DFT results

Task: estimate the r2SCAN+rVV10 result for an individual Sb adatom on the Ru(0001) slab with all fcc sites occupied by H atoms (prior to any reaction with the substrate) (remark: this method missed its lab check; includes the adatoms' reaction with the surface's H).
Answer: energy released on adsorbing a free atom from vacuum (positive if exothermic) 3.37 eV

Task: estimate the LAK on r2SCAN geometries result for a Ga atom (bonded to 5 O; 3.17 Å from the defect) at an O vacancy (charge +2; the missing O was bonded to 1 In and 2 Ga; nearest metals Ga at 1.7 Å, Ga at 1.8 Å, In at 2.1 Å, Ga at 2.9 Å and Ga at 3.2 Å) in a-InGaO (In:Ga = 1:1) (remark: such values missed their lab check; a learned potential made the glass; includes a lasting rearrangement of the glass; the sign means little, as η is near 1).
Answer: ⁷¹Ga quadrupole coupling constant (C_Q) -12.3 MHz

Q: What does r2SCAN-D4//ωB97X-D3(BJ) give for the gas-phase dissociation SbH2(NEt2) → SbH(NEt2) + H (remark: not checked against measurements)?
A: The bond dissociation energy at 0 K is 2.51 eV.

Task: estimate the r2SCAN+rVV10 on r2SCAN geometries result for interstitial Ag in amorphous SiBCN containing 8% H (averaged over the lowest-energy site in each cell) (remark: not checked against measurements; the glass is a bond-switching model; the guest binds to a flaw of the glass in some cells; a charge between them is left out, as it didn't stay on the guest).
Answer: (+/−) thermodynamic transition level above the valence band edge 1.05 eV

Q: What does r2SCAN+rVV10//rev-vdW-DF2 give for the reaction Co(Me-amd)2* → Co(CH3NC(CH3)NCH2)(Me-amd)* + H* on Co/Si-terminated CoSi(100) precovered with 14.1 Si per nm² (1.56 nm² cell, Me-amd: N,N'-dimethylacetamidinate) (remark: the same calculation in rev-vdW-DF2 missed its lab check on clean surfaces' barriers; the surface itself rearranges; the slab's lower magnetic state isn't used; may be bound too weakly, as this method favours another spin)?
A: The reaction barrier measured from the adsorbed reactant is 1.44 eV and the TS energy vs. gas-phase reactant is -2.39 eV.

Task: estimate the TASK on r2SCAN geometries result for Hf_Sn-doped Zn2SnO4 (P4122) at 25% site fraction, 3.1×10²¹ Hf/cm³ (periodic dopants in charge state q = 0, undoped lattice parameters from r2SCAN, w/o SOC) (remark: not checked against measurements).
Answer: shift of the valence band maximum on doping, referenced to the host atomic cores -0.023 eV, unfolded spectral weight of the valence band maximum 99 %, Hf character of the VBM 0.2 %, ΔEC on doping (host-core aligned) 0.305 eV, unfolded spectral weight of the conduction band minimum 92 % and Hf-projected weight of the conduction-band edge 1.6 %

Q: What does PBEsol ΔSCF on HSE06 geometries give for an N atom (bonded to 3 Si at 1.74 to 1.78 Å; 4.3 Å from the defect's centre; 4.5 Å into the amorphous Si3N4 from the interface) at an N vacancy (charge +1; 1.6 Å into the amorphous Si3N4 from the interface) in a stack of (001)Si/Si3N4 structure (remark: atoms' shifts narrowly missed their lab check; one small model of the interface)?
A: The change in the same atom's N 1s binding energy on introducing the defect is 0.22 eV, the N 1s initial-state shift referenced to the same atom without the defect is 0.31 eV and the final-state contribution to the N 1s core-level shift relative to the same atom without the defect is -0.09 eV.

Q: What does r2SCAN+rVV10 give for HBr adsorbed on bare RuO2(110) (coverage 0.85 per nm², reacted: split into Br (on Ru) and H (on O), 1 Br-H bond opened) (remark: the slab's magnetism is unchecked; the slab's magnetism is probably much exaggerated)?
A: The ΔEc,nl on adsorption (nonlocal dispersion term) is -0.24 eV.